Computed values

Calculations on Hf7PdN8 [Cm] (far pair) with vdW-DF (remark: doubtful: a label or description may not fit the structure that was computed) yield a DOS within ~0.4 eV of EF of 0.231 states/eV per atom.